First-principles data

Task: estimate the PET-OMAD-S (machine-learned potential) result for a neutral Si vacancy (site 6 of 6) in Ti7NiSi8 (Cm) (32-atom cell, from the pure elements).
Answer: formation energy E<sub>f</sub> 2.24 eV